With r²SCAN+rVV10, we obtain for Ba<sub>2</sub>Zr<sub>3</sub>O<sub>8</sub> (C2/m) a formation energy of -3.59 eV per atom.
Calculations on Sc<sub>7</sub>Co<sub>2</sub>S<sub>2</sub> (Imm2) with r²SCAN+rVV10 yield a formation energy of -0.93 eV per atom.
With PBEsol, we obtain for Co<sub>8</sub>NiAg (P3m1) a formation energy of 0.12 eV per atom.
Calculations on ordered Ga<sub>2</sub>Te<sub>2.5</sub>Se<sub>0.5</sub> (P1) with r2SCAN yield a formation energy of -0.45 eV per atom.
Calculations on Ag<sub>4</sub>Ga<sub>4</sub>Se<sub>3</sub>S<sub>5</sub> (P1) with HSE06 yield a formation energy of -0.61 eV per atom.
Calculations on Sc6Al2N (Fm-3m) with r2SCAN yield a formation energy of -0.77 eV per atom.
With SevenNet-l3i5 (machine-learned potential), we obtain for Au2GeBi2 (P-1) a formation energy of 0.01 eV per atom.
With vdW-DF2, we obtain for Ba4ZnHgO6 (Cc) (remark: doubtful: it includes the strain energy of another functional's geometry) a formation energy of -2.28 eV per atom.
With PBEsol, we obtain for Co<sub>2</sub>AlSi (Fm-3m) a formation energy of -0.63 eV per atom.
Calculations on Mo2S2TeSe (Imm2) with PET-MAD-S 1.6 (machine-learned potential) yield a formation energy of -0.69 eV per atom.
Calculations on Sc<sub>3</sub>AsTe (P2<sub>1</sub>/m) with r2SCAN yield a formation energy of -1.19 eV per atom.
Calculations on AuCu2SiS4 (I-42m) with r2SCAN yield a formation energy of -0.43 eV per atom.
With r2SCAN, we obtain for TaPt2Si3 (Pmc21) a formation energy of -0.63 eV per atom.
With PBEsol, we obtain for a sheet of WReSe3S a formation energy of -0.41 eV per atom.
With LDA, we obtain for SrAgBi (F-43m) (remark: doubtful: it includes the strain energy of another functional's geometry) a formation energy of -0.58 eV per atom.
Calculations on In<sub>8</sub>TeS<sub>2</sub>Se<sub>5</sub> (Pm) with r²SCAN+D3(BJ) yield a formation energy of -0.66 eV per atom.